First-principles data

According to GGA-PBEsol, cubic BaNaNbO<sub>6</sub>Pb [F-43m, #216] has a formation energy of -2.1 eV/atom. At the SCAN+rVV10 level, rhombohedral PdRuSi<sub>4</sub> [R-3m, #166] shows a formation energy of -0.3 eV/atom. According to PET-OMat-S (machine-learned potential), trigonal C<sub>6</sub>NbSi<sub>3</sub>Ti<sub>2</sub> [P3m1, #156] has a formation energy of 0.0 eV/atom. According to PET-OMat-S (machine-learned potential), tetragonal Li<sub>2</sub>PbS<sub>2</sub>Se<sub>2</sub>Sn [P-42m, #111] (P2 order with 67% unlike pairs) has a formation energy of -0.8 eV/atom. At the LDA level, orthorhombic SSc<sub>3</sub>Zn [Cmcm, #63] (remark: doubtful: it includes the strain energy of another functional's geometry) shows a formation energy of -1.0 eV/atom. At the LDA level, monoclinic Mo<sub>4</sub>STe<sub>9</sub>Zr [Cm, #8] (remark: doubtful: it includes the strain energy of another functional's geometry) shows a formation energy of -0.4 eV/atom. According to PET-MAD-S 1.6 (machine-learned potential), tetragonal Se<sub>2</sub>Si<sub>2</sub>TiZr [P4mm, #99] has a formation energy of -1.1 eV/atom. According to HSE, trigonal Pb<sub>6</sub>SSe<sub>4</sub>Te [P3m1, #156] (remark: doubtful: it includes the strain energy of another functional's geometry) has a formation energy of -0.6 eV/atom. At the PET-OMat-S (machine-learned potential) level, hexagonal InNi<sub>2</sub> shows a formation energy of 0.0 eV/atom. At the SevenNet-l3i5 (machine-learned potential) level, monoclinic FeRu<sub>5</sub>Sn<sub>6</sub> [C2/m, #12] shows a formation energy of -0.1 eV/atom. At the r²SCAN level, hexagonal CuGeLa<sub>3</sub>S<sub>7</sub> [P6<sub>3</sub>, #173] shows a formation energy of -1.8 eV/atom. According to rSCAN, trigonal SbSeBr (antimony selenobromide) [P3m1, #156] (P3m1 order with 12% unlike pairs) (remark: doubtful: it includes the strain energy of another functional's geometry) has a formation energy of -0.3 eV/atom. According to r²SCAN, orthorhombic AlCuW [Imma, #74] has a formation energy of -0.1 eV/atom. According to PET-MAD-S 1.6 (machine-learned potential), tetragonal Nb<sub>3</sub>Ta<sub>4</sub>W [P4/mmm, #123] has a formation energy of 0.0 eV/atom. According to GGA-PBEsol, Pd2PtCd2S8 [C2/m] has a formation energy of -0.3 eV/atom. According to rSCAN, V3Pd2Pt [P4/mmm] has a formation energy of -0.3 eV/atom.